Simulation summary

contact with 2 atomic layers of AlP sandwiched between La and GaAs(110) / PBEsol line-up and work functions (HSE06 valence edge cancels) / Fermi-level pinning factor S: 0.18